compound  space group  functional  remark  energy of mixing ΔE_mix (reference states: In₃VO₄ and In₃TaO₄, both in space group Imm2) [meV atom⁻¹]
In₆TaVO₈  Pmm2  LDA+U  doubtful: it includes the strain energy of another functional's geometry  12.14